Computed values

Q: What does rev-vdW-DF2 give for Zr(C2H5)CpCl2 adsorbed on Al-terminated D023-ZrAl3(110) (remark: a bond is so stretched that an adsorbate may be little more than its pieces)?
A: The shortest Zr–Al bond length between adsorbate and surface is 3.02 angstrom, the d_min(Zr_ads-Zr_surf) is 3.28 angstrom, the shortest C–Al bond length between adsorbate and surface is 2.06 angstrom, the shortest Cl–Al bond length between adsorbate and surface is 2.34 angstrom, the length of the longest C-C bond within the adsorbed species is 1.53 angstrom and the longest Zr-C bond length in the adsorbate is 2.60 angstrom.